{"formula": "La2Al3Si", "sg": "No. 25", "case": "(010) surface", "xc": "r²SCAN", "surface energy γ [J/m²]": 1.37}
{"formula": "Ir2Sn2Si", "sg": "No. 194", "case": "(0001) surface", "xc": "r²SCAN", "surface energy γ [J/m²]": 0.71}